the tetragonal rutile SnO2(100) surface (12.1 Å slab) was studied in DFT (LDA), where its calculated minimum vertical band gap equals 1.069 eV. As measured, bulk SnO2 (rutile, P42/mnm) has a band gap of 3.5 eV.